Relaxed structures from a DFT study of an O vacancy near the interface of Al2O3 on Si(001)

They can include metastable forms and reference structures, such as a clean host or a free molecule. Learned potentials proposed many of the starting structures, and made any amorphous part.

A periodic cell (Al108H8O185Si208, charge +1, net moment 1 μB), relaxed in HSE06:
509
Lattice="10.8885 10.8885 0 -10.8885 10.8885 0 0.0498 0.3116 31.9149" pbc="T T T"
O 4.028 7.103 0.102
O 1.435 15.097 0.085
O -1.395 1.521 0.159
O -6.896 7.062 0.162
Si 0.23 5.352 0.538
Si -4.903 10.389 0.501
Si 6.038 10.453 0.467
Si -2.529 13.444 0.542
Si -0.248 0.455 0.597
Si -2.564 2.607 0.589
Si 2.557 3.245 0.605
Si -5.797 5.907 0.553
Si 5.111 5.955 0.566
Si 0.24 16.161 0.553
Si 3.046 8.274 0.7
Si -3.162 8.755 0.66
Si 7.75 8.782 0.659
Si -0.194 11.335 0.666
Si 2.551 14.05 0.731
Si -7.909 8.167 0.819
Si -4.096 6.967 1.849
Si 1.404 6.981 1.821
Si -4.036 12.205 1.828
Si 6.808 12.273 1.849
Si 1.394 1.591 1.858
Si -1.287 4.145 1.884
Si 6.804 7.002 1.857
Si -1.402 9.707 1.879
Si 9.538 9.687 1.875
Si -1.353 15.046 1.867
Si 1.355 17.779 1.908
Si 4.072 4.371 1.966
Si -6.606 9.656 1.996
Si 4.321 9.699 1.968
Si 1.411 12.426 1.982
Si 4.093 15.215 2.001
Si -5.397 13.722 3.126
Si -2.666 5.597 3.156
Si 0.02 8.322 3.178
Si 2.842 11.039 3.236
Si -8.068 11.079 3.179
Si 5.48 13.724 3.194
Si -2.695 16.484 3.166
Si 0.016 19.19 3.21
Si 0.037 2.858 3.325
Si 2.699 5.665 3.33
Si -2.694 11.025 3.35
Si 8.214 11.046 3.3
Si -0.014 13.745 3.327
Si -5.361 8.26 3.38
Si 5.536 8.297 3.37
Si 2.708 16.504 3.367
Si -4.022 4.215 4.537
Si -9.474 9.696 4.529
Si 1.419 9.671 4.55
Si -4.054 15.107 4.526
Si -1.336 6.962 4.567
Si -6.752 12.43 4.578
Si 4.131 12.422 4.626
Si -1.348 17.84 4.582
Si -1.322 1.503 4.664
Si 1.384 4.25 4.658
Si -6.785 6.953 4.691
Si 4.108 6.978 4.672
Si -4.018 9.64 4.703
Si 6.892 9.67 4.685
Si -1.34 12.391 4.685
Si 1.363 15.11 4.674
Si 5.489 5.568 5.944
Si 0.07 0.132 5.956
Si -2.688 2.894 5.974
Si 2.775 2.878 5.971
Si -5.384 5.56 5.954
Si 0.017 5.619 5.979
Si -2.649 8.288 6.016
Si 2.744 8.341 5.988
Si 8.233 8.296 6.011
Si -8.144 8.355 5.973
Si 0.067 11.016 5.961
Si -5.412 11.053 5.976
Si 5.493 11.052 5.99
Si -2.715 13.786 5.974
Si 2.753 13.75 5.997
Si 0.011 16.5 5.986
Si 1.411 1.504 7.326
Si -1.33 4.249 7.341
Si 4.135 4.234 7.323
Si -4.039 6.924 7.34
Si 6.841 6.931 7.331
Si 1.397 6.97 7.343
Si -6.778 9.693 7.34
Si -1.283 9.671 7.338
Si 4.116 9.689 7.343
Si 9.608 9.673 7.333
Si -4.051 12.412 7.344
Si 1.401 12.378 7.347
Si 6.853 12.415 7.348
Si -1.343 15.134 7.341
Si 4.135 15.115 7.323
Si 1.394 17.867 7.332
Si 0.037 2.867 8.685
Si -2.677 5.594 8.719
Si 2.779 5.596 8.681
Si -5.403 8.314 8.683
Si 0.055 8.33 8.714
Si 5.482 8.309 8.687
Si -8.134 11.037 8.709
Si -2.656 11.041 8.682
Si 2.756 11.027 8.716
Si 8.239 11.04 8.685
Si -5.411 13.778 8.698
Si 0.023 13.752 8.689
Si 5.481 13.775 8.698
Si -2.685 16.487 8.713
Si 2.781 16.491 8.672
Si 0.055 19.221 8.71
Si 1.408 4.234 10.028
Si -4.018 9.672 10.033
Si 6.872 9.67 10.031
Si -6.767 12.406 10.035
Si 4.125 12.401 10.035
Si 1.405 15.124 10.018
Si -1.321 17.875 10.047
Si -1.313 1.511 10.082
Si -4.039 4.232 10.065
Si -6.751 6.948 10.061
Si 4.137 6.944 10.065
Si -1.318 6.986 10.053
Si -9.491 9.683 10.089
Si 1.398 9.676 10.096
Si -1.321 12.397 10.086
Si -4.04 15.123 10.064
Si -2.708 2.862 11.436
Si 2.749 2.856 11.39
Si -5.351 5.617 11.438
Si 0.052 5.617 11.369
Si -8.122 8.302 11.417
Si -2.672 8.328 11.439
Si 2.766 8.295 11.423
Si 8.214 8.325 11.437
Si -5.362 11.072 11.361
Si 5.527 11.066 11.362
Si 2.746 13.741 11.381
Si -2.71 13.753 11.438
Si -5.351 16.504 11.44
Si 0.051 16.507 11.361
Si 0.033 0.146 11.472
Si 0.032 11.032 11.474
Si -1.346 4.295 12.699
Si -6.7 9.695 12.669
Si 4.19 9.687 12.67
Si -6.721 15.073 12.695
Si 4.164 15.07 12.686
Si -1.34 15.184 12.698
Si 1.407 1.526 12.809
Si 1.387 6.936 12.783
Si -3.982 6.971 12.849
Si 9.525 9.688 12.844
Si -4.057 12.381 12.833
Si 1.409 12.41 12.808
Si 6.833 12.376 12.83
Si 1.386 17.828 12.774
Si -1.362 9.688 12.851
Si -3.982 17.855 12.851
Si 2.83 5.525 14.012
Si 2.828 16.413 14.001
Si -0.049 2.947 14.055
Si -5.356 8.432 14.1
Si 5.529 8.421 14.105
Si -8.023 11.003 14.06
Si 2.865 10.991 14.06
Si -0.043 13.836 14.054
Si -2.606 5.576 14.221
Si -0.005 8.28 14.166
Si -5.43 13.764 14.171
Si 5.452 13.758 14.163
Si -2.6 16.464 14.22
Si -0.006 19.172 14.157
Si -2.734 11.047 14.273
Si 8.152 11.038 14.27
Si -6.729 6.973 15.251
Si 4.16 6.967 15.271
Si 1.44 4.196 15.355
Si -9.442 9.676 15.353
Si 1.454 9.665 15.365
Si 1.449 15.083 15.354
Si -1.393 1.658 15.514
Si -1.383 12.55 15.518
Si -4.034 15.09 15.532
Si 6.838 15.09 15.522
Si -6.787 12.381 15.558
Si 4.107 12.365 15.554
Si -1.288 6.947 15.679
Si -4.116 9.699 15.712
Si 6.774 9.684 15.71
Si -1.282 17.838 15.674
Si 0.468 0.608 16.395
Si 0.475 11.493 16.394
Si 2.148 2.295 16.562
Si -5.186 5.912 16.636
Si 5.713 5.904 16.648
Si 2.681 8.128 16.632
Si 2.162 13.177 16.558
Si 2.68 19.028 16.603
Si 0.528 16.702 16.746
Si 0.519 5.806 16.756
Si -2.912 8.114 17.023
Si 7.95 13.614 17.034
Si -2.904 18.995 17.027
Si -5.286 11.345 17.088
Si 5.6 11.315 17.092
Si -2.913 13.625 17.053
O 1.577 17.915 17.138
O 1.573 7.013 17.166
O -4.039 6.926 17.281
O -4.021 17.8 17.291
O -3.909 12.285 17.512
O 6.966 12.27 17.504
H 0.16 0.331 17.829
H 4.939 5.34 17.77
O -7.301 8.722 17.79
O 3.593 8.705 17.819
H 0.165 11.209 17.825
H 4.925 16.246 17.761
O 2.141 2.368 18.227
O 0.43 5.04 18.203
O 2.18 13.248 18.222
O 0.446 15.946 18.198
O -2.368 8.758 18.395
O 8.527 8.761 18.394
O -2.612 3.346 18.463
O -2.578 14.229 18.491
O 5.214 11.245 18.734
O -5.697 11.306 18.721
Al 1.047 14.52 19.24
Al 1.048 3.632 19.26
O -9.395 10.041 19.296
O 1.485 10.037 19.296
Al 1.621 11.744 19.277
Al -9.287 11.751 19.287
Al -7.177 8.279 19.448
Al -3.855 11.798 19.405
Al 7.027 11.767 19.402
Al 3.749 8.261 19.476
O 2.486 4.676 19.614
O -5.485 7.608 19.628
O 5.454 7.614 19.629
O -2.099 11.5 19.618
O 8.785 11.495 19.599
O 2.483 15.546 19.62
O 0.351 2.052 19.749
Al 1.159 6.061 19.732
O 0.353 12.938 19.69
O -2.98 5.616 19.835
O -5.493 15.619 19.846
O 5.408 15.576 19.822
Al 1.151 16.936 19.755
Al -2.243 9.642 19.932
Al 8.658 9.628 19.936
O -2.948 16.488 19.901
Al -4.642 6.149 20.031
O 2.252 7.48 20.013
O 2.239 18.366 20.003
Al -3.272 3.774 20.125
O -0.2 7.217 20.074
Al -4.609 17.042 20.064
O -0.195 18.104 20.117
Al -3.211 14.656 20.17
O -3.989 10.181 20.289
O 6.931 10.159 20.335
O -4.289 13.2 20.329
O 6.574 13.174 20.306
Al 0.86 8.783 20.362
Al -6.452 11.13 20.393
Al 4.462 11.091 20.431
Al 0.848 19.677 20.356
O 2.908 11.925 20.505
O -7.999 11.967 20.507
Al -1.081 1.595 20.646
Al 3.892 4.457 20.592
O 0.264 4.704 20.569
Al -1.035 12.47 20.642
Al 3.901 15.283 20.574
O 0.231 15.572 20.55
Al -1.783 6.649 20.659
O -6.614 9.436 20.663
O 4.31 9.395 20.72
Al -1.74 17.496 20.748
O -0.722 9.616 20.822
O -0.715 20.539 20.824
Al -4.884 8.749 20.939
Al 6.055 8.708 20.989
O -1.832 3.14 21.141
O -2.817 8.121 21.071
O -2.778 18.987 21.111
O -1.79 14 21.201
O -6.748 13.95 21.633
O 4.127 13.893 21.642
O -4.748 6.578 21.783
O 6.145 6.63 21.814
O -5.685 11.649 21.916
O 5.27 11.599 21.934
O 3.417 5.515 22.039
O -0.245 11.798 22.045
Al 2.77 12.792 22.045
O 6.926 14.939 22.034
O 3.426 16.347 22.003
O -0.363 0.936 22.121
Al -0.456 4.523 22.135
O 1.384 9.195 22.139
Al -8.053 12.823 22.055
Al -5.035 13.413 22.077
Al 5.86 13.371 22.06
O -3.934 14.95 22.07
O 1.359 20.082 22.11
O -1.818 5.727 22.203
Al -0.409 15.248 22.15
O 1.499 14.015 22.346
O -1.766 16.562 22.288
O 1.543 3.168 22.369
Al -0.236 10.023 22.525
Al -0.262 20.904 22.551
O -4.714 9.15 22.702
Al 4.684 17.306 22.726
Al 4.683 6.472 22.767
O 6.3 9.145 22.761
Al -2.56 3.146 22.923
Al -2.675 8.439 22.87
Al 8.224 8.462 22.915
Al -4.259 10.942 22.909
Al 6.735 10.938 22.902
O -3.549 12.566 22.933
O 7.409 12.562 22.889
Al 2.186 4.682 23.018
Al -2.559 13.998 23.001
Al 2.201 15.499 22.976
O 0.746 16.448 23.036
Al -3.661 5.583 23.069
O 0.726 5.644 23.072
Al -3.643 16.47 23.122
O -6.898 7.901 23.2
O -0.89 8.319 23.211
O -2.583 10.211 23.228
O -0.881 19.17 23.211
O 4.026 7.974 23.265
O 8.47 10.251 23.26
O 2.156 11.803 23.35
O -8.835 11.876 23.32
Al 2.42 19.525 23.34
Al 0.457 1.938 23.384
O -0.809 3.24 23.408
Al 2.468 8.776 23.421
O -0.813 14.005 23.493
Al 0.405 12.616 23.574
O -3.245 7.158 23.942
Al 0.001 17.807 23.908
Al 0.027 7.019 23.988
O -5.648 13.632 23.991
O 5.351 13.606 23.966
O 5.502 16.441 23.983
O -5.378 16.456 23.991
O -3.209 18.065 24.016
Al -5.935 9.162 24.198
O -2.929 4.363 24.274
Al 5.02 9.204 24.279
O -0.2 10.851 24.25
O -2.947 15.228 24.333
O 0.006 21.61 24.349
O 3.016 14.972 24.43
O 2.983 4.112 24.47
O -7.719 9.727 24.536
O -5.216 10.823 24.477
O 5.846 10.827 24.519
O 1.488 18.616 24.541
O 1.499 7.857 24.606
O 3.293 9.826 24.631
Al 4.782 15.068 24.689
Al -1.814 10.495 24.807
Al -6.132 15.125 24.754
Al 9.202 10.605 24.869
Al -8.852 11.105 24.972
Al 2.275 11.315 25.092
Al -5.945 12.284 25.056
Al 5.215 12.316 25.117
O -0.625 16.971 25.322
O 0.787 2.22 25.408
O -0.64 6.154 25.375
O 1.116 12.865 25.374
O -7.632 12.341 25.518
Al -2.021 5.052 25.569
Al -3.521 7.697 25.622
O -5.229 8.277 25.587
Al -2.041 15.954 25.603
Al 7.349 7.729 25.684
O 5.643 8.264 25.679
O -2.347 9.049 25.67
O 8.315 9.326 25.721
O 3.569 12.447 25.704
Al 2.325 3.105 25.876
Al 2.404 13.986 25.865
O 8.905 12.071 25.996
O -2.423 11.495 26.149
Al 1.988 19.17 26.181
Al 1.933 8.341 26.279
O -3.128 6.121 26.448
O 1.505 10.159 26.424
O -9.333 10.034 26.477
O -5.097 12.895 26.517
O 4.549 15.212 26.469
O -6.327 15.369 26.523
O -3.138 17.028 26.475
Al -0.616 2.313 26.561
O -0.955 4.057 26.621
O 1.808 4.867 26.567
O 6.034 12.945 26.574
O 1.895 15.721 26.592
O -1.036 15.095 26.811
O 3.471 18.273 26.754
Al 0.253 5.59 26.908
O 3.392 7.383 26.88
Al 0.294 16.508 26.858
Al 3.452 16.545 27.062
O 0.749 18.271 27.109
Al 3.287 5.615 27.189
O 0.709 7.42 27.213
Al -3.606 12.271 27.15
Al 7.574 12.414 27.22
Al -2.687 9.8 27.305
Al 5.097 8.07 27.44
Al -5.706 8.151 27.386
Al 8.163 9.645 27.474
O -7.898 13.721 27.542
O -3.72 8.334 27.575
O 7.219 8.227 27.699
Al 0.457 10.923 27.669
Al -6.09 13.843 27.672
O 2.823 13.758 27.72
Al 4.836 13.754 27.675
O -1.012 20.57 27.782
O -0.937 9.813 27.851
Al 0.658 21.417 27.93
O -0.011 1.369 27.991
Al -1.254 13.866 28.01
Al -3.344 6.654 28.143
O 7.138 10.935 28.083
O -3.836 10.905 28.215
O -2.975 13.551 28.151
Al -3.303 17.445 28.218
O -5.232 6.565 28.271
O 5.614 6.558 28.347
O -6.211 9.464 28.348
O -0.263 12.435 28.31
O 8.222 13.49 28.34
Al -0.287 19.003 28.318
Al -0.289 8.245 28.416
O 4.75 9.458 28.364
O -1.635 7.201 28.674
O 0.507 16.091 28.653
O -1.486 17.84 28.67
O 0.266 5.215 28.815
O 4.504 12.261 28.77
Al 1.929 15.074 28.785
O 3.36 16.135 28.834
O 1.826 10.987 28.897
O -6.305 12.347 28.86
Al 2.77 12.45 28.946
Al -8.034 12.631 28.881
O 5.711 14.686 28.932
O 3.19 5.299 29.031
O -8.84 11.131 29.024
O -5.283 14.752 28.978
Al -5.434 10.778 29.122
Al 5.533 10.789 29.075
O -2.864 5.264 29.238
O 0.793 19.974 29.228
O -2.893 16.09 29.302
Al 5.043 16.269 29.423
Al 4.944 5.429 29.496
Al -3.618 14.529 29.544
Al 7.426 14.513 29.47
Al -1.05 16.297 29.64
Al 0.034 1.969 29.729
Al 1.672 4.58 29.706
Al -1.22 5.792 29.651
O -0.988 14.395 29.692
O 1.662 2.798 29.751
O 0.594 8.629 29.793
O 1.675 13.602 29.848
Al -0.001 12.973 30.151
Al 1.419 9.978 30.333
Al -9.35 10.115 30.366
O 5.814 10.923 30.792
O -5.211 10.832 30.852
O -10.551 11.368 30.924
O 0.418 11.342 31.017
O 5.515 16.468 31.043
O 7.681 14.263 31.146
O -5.354 16.445 31.088
O -0.65 6.105 31.228
H -2.692 8.691 31.192
H 8.202 8.694 31.189
O -3.364 14.026 31.153
O -0.495 16.949 31.152
H -7.458 13.851 31.434
O 2.609 9.606 31.473
O 1.56 4.698 31.622
O -8.506 9.439 31.62
H 3.397 13.726 31.56
O -1.102 12.872 31.881
